PbTi2O6 (No. 12) | G0W0 with spin-orbit coupling | calculated bandgap 2.26 eV
LiAsTeO6 (No. 163) | HSE06 | calculated bandgap 4.70 eV